[r2SCAN meta-GGA] CoNbSi (013) surface (Pnma), no spin: surface energy = 2.8 J/m2